crystal	symmetry	theory	remark	result
intermetallic W2Rh5Pt	Amm2	r2SCAN	-	mean Bader charge (W) 1.17 e; mean Bader charge (Rh) -0.33 e; mean Bader charge (Pt) -0.72 e
intermetallic Co3Rh2	Immm	r2SCAN	-	unscreened plasma energy of free electrons 6.15 eV; least unscreened plasma energy over polarisations 5.37 eV; plasmonic quality −ε1/ε2 at 633 nm 0.34; sunlight absorbed by an opaque piece 30 %; daylight through a 10 nm film 15 %; width of hyperbolic range 0.00 eV
Fe2NiAuN (iron nickel gold nitride)	P4/mmm	r2SCAN	metallic, and in good metals electrons carry most of the heat	bulk over shear modulus 2.37; longitudinal sound speed 5.23 km/s; transverse sound speed 2.72 km/s; mean sound speed 3.04 km/s; Debye temperature 399 K; minimum lattice thermal conductivity 1.2 W/(m K)
intermetallic Co7Ni	Fm-3m	r2SCAN	-	magnetisation 1.86 T; spin polarisation at Fermi level -68 %
K2AgCl4	P4/mmm	r2SCAN+rVV10 shifted to the HSE06 gap	-	calculated onset above band gap 0.04 eV; onset of direct absorption at 10 per μm 1.69 eV; direct absorption at 589 nm 0.00 per μm; efficiency of an ideal solar cell 0.5 μm thick by direct absorption 13.5 %
NbFeAs (niobium iron arsenide)	F-43m	r2SCAN	-	elastic constant (C11) 356 GPa; elastic constant (C12) 126 GPa; elastic constant (C44) 99.4 GPa
Mo2FeGaN (molybdenum iron gallium nitride)	P4/mmm	r2SCAN	-	reflectance (450 nm) 53 %; reflectance (550 nm) 61 %; reflectance (633 nm) 57 %; reflectance (650 nm) 57 %
Cs4SnS4	P42/nmc	r2SCAN+rVV10	-	nearest neighbours (Sn–S) 2.40 Å; nearest neighbours (Cs–S) 3.49 Å
CsV2AsO8	P-3	r2SCAN shifted to the HSE06 gap	-	onset of direct absorption at 1 per μm 4.31 eV; calculated onset above band gap 0.08 eV; onset of direct absorption at 10 per μm 4.34 eV; direct absorption at 589 nm 0.00 per μm; efficiency of an ideal solar cell 0.5 μm thick by direct absorption 0.0 %
ZrNb2B4 (zirconium niobium boride)	Immm	r2SCAN	-	formation energy -0.92 eV/atom
NaAg4F5 (sodium silver fluoride)	I4/m	r2SCAN	-	electron mass (in the ab plane) 0.49 m_e; electron mass (along c) 1.1 m_e
intermetallic CaMgZn	P21/c	r2SCAN	-	absorption of a small sphere in water (400 to 700 nm) 27 μm²/μm³; absorption of a small sphere in water (700 to 1350 nm) 3.1 μm²/μm³
Sr6ZnOs2O12 (strontium zinc osmium oxide)	C2/m	r2SCAN	-	sizes of spin moments (with spin-orbit coupling, Os) 1.12 μB
RbNaIn2Br4 (rubidium sodium indium bromide)	P2/m	r2SCAN+rVV10	-	volume 34.4 Å³/atom
intermetallic Mg2NbRh2	Cmmm	r2SCAN	-	states at the Fermi level per eV per atom of its element (Nb 4d) 1.38; states at the Fermi level per eV per atom of its element (Rh 4d) 0.44
Ti2VSe4 (titanium vanadium selenide)	Cm	r2SCAN shifted to the HSE06 gap	-	refractive index at 589 nm (at 48° from a) 3.42; refractive index at 589 nm (at 23° from b) 3.82; refractive index at 589 nm (at 19° from c) 4.08
intermetallic Ni2AuIn	Fm-3m	r2SCAN	-	states at the Fermi level per eV per atom of its element (Ni 3d) 0.73; states at the Fermi level per eV per atom of its element (Au 5d) 0.11; states at the Fermi level per eV per atom of its element (In 5s) 0.051; states at the Fermi level per eV per atom of its element (In 5p) 0.35
intermetallic Y3RhPd2	P4/mmm	r2SCAN	-	states at the Fermi level 0.58 per eV per atom
ScMg3Ag2	P63/mmc	r2SCAN	-	unscreened plasma energy of free electrons 4.40 eV; least unscreened plasma energy over polarisations 4.29 eV; lowest plasmon 10.21 eV; plasmonic quality −ε1/ε2 at 633 nm 0.35; sunlight absorbed by an opaque piece 33 %; daylight through a 10 nm film 30 %
intermetallic NbIrPd	Cmcm	r2SCAN	-	states at the Fermi level 0.38 per eV per atom
La5Sn13	Immm	r2SCAN	-	electrons per atom (filled shells, La 5d) 2.3; band centre from the Fermi level (filled shells, La 5d) -2.08 eV; electrons per atom (filled shells, La 4f) 0.1; band centre from the Fermi level (filled shells, La 4f) -1.37 eV; electrons per atom (filled shells, Sn 5s) 1.4; band centre from the Fermi level (filled shells, Sn 5s) -6.97 eV
Pt2CrSe6 (platinum chromium selenide)	C2/m	r2SCAN+rVV10	-	plasma frequency 1.96 eV; rms Fermi velocity 2.82 ×10⁵ m/s; resistivity times mean free path 38.8 ×10⁻¹⁶ Ω m²; lowest plasma frequency 1.58 eV; highest plasma frequency 2.44 eV; resistivity times mean free path along best axis 27.5 ×10⁻¹⁶ Ω m²
LiBa3US6	R-3c	r2SCAN+rVV10	-	band centre from the valence band top (filled shells, S 3p) -1.92 eV
ordered Sc2Te0.5Se0.5	P21/m	r2SCAN	-	electrons per atom (filled shells, Sc 3d) 2.0; band centre from the Fermi level (filled shells, Sc 3d) -1.59 eV; electrons per atom (filled shells, Te 5s) 1.7; band centre from the Fermi level (filled shells, Te 5s) -12.94 eV; electrons per atom (filled shells, Te 5p) 4.6; band centre from the Fermi level (filled shells, Te 5p) -4.66 eV
Ba2ZrWO6 (barium zirconium tungsten oxide)	I4/mmm	r2SCAN+U	-	net magnetic moment 0.00 μB/atom
C8H15N5O8	P-1	HSE06	-	calculated least direct gap 4.81 eV; calculated band gap with spin-orbit coupling 4.79 eV
O6 Sc1 Te1 Y1	P-31c	r2SCAN	-	mean Bader basin volume (Y) 13.0 Å³; mean Bader basin volume (Sc) 8.3 Å³; mean Bader basin volume (Te) 8.3 Å³; mean Bader basin volume (O) 14.4 Å³
Li2HgS2 (lithium mercury sulfide)	C2/m	r2SCAN	-	formation energy -0.96 eV/atom
TlMnInF6 (thallium manganese indium fluoride)	P-31c	r2SCAN+U	-	electron density of states mass 0.39 m_e; effective density of conduction states at 300 K 6.1e+18 per cm³; distance to the next conduction band of its spin 0.65 eV; distance to the conduction bottom of the other spin 0.19 eV; hole mass 5.5 m_e; hole density of states mass 4.0 m_e
TlNpO4 (thallium neptunium oxide)	C2/c	r2SCAN	-	distance to the next valence band 0.08 eV
Ce1 Cl1 F4 Li1	C2/m	r2SCAN	-	mean Bader basin volume (Li) 3.1 Å³; mean Bader basin volume (Ce) 15.3 Å³; mean Bader basin volume (Cl) 31.2 Å³; mean Bader basin volume (F) 16.3 Å³
ScHfAs2 (scandium hafnium arsenide)	R-3m	r2SCAN	metallic, and in good metals electrons carry most of the heat	bulk over shear modulus 1.59; longitudinal sound speed 5.13 km/s; transverse sound speed 3.00 km/s; mean sound speed 3.33 km/s; Debye temperature 365 K; minimum lattice thermal conductivity 0.84 W/(m K)